Mg on In's site in ZnInGaO4 [R3m] (ordered model, charge -1, no free-carrier scattering, averaged over directions) was studied in PBEsol (partly with r2SCAN force constants) + T-matrix and Boltzmann transport (remark: the same calculation in r2SCAN missed its lab check on dopants that give free carriers; the defect's scattering is probably a little low; the real, disordered material conducts heat much less well), where its lattice thermal conductivity at 300 K (1e17 defects/cm³) equals 23.2 W/(m K), its lattice thermal conductivity at 300 K (1e18 defects/cm³) equals 23.2 W/(m K), its lattice thermal conductivity at 300 K (1e19 defects/cm³) equals 23.0 W/(m K), its lattice thermal conductivity at 300 K (1e20 defects/cm³) equals 21.4 W/(m K) and its lattice thermal conductivity at 300 K (1e21 defects/cm³) equals 14.9 W/(m K).